DFT results

* tetragonal Na2K2HCl3 (space group No. 139): PBE (remark: doubtful: it includes the strain energy of another functional's geometry) mixing enthalpy with respect to P4/mmm NaKCl2 and P4/mmm NaKH2 20.74 meV per atom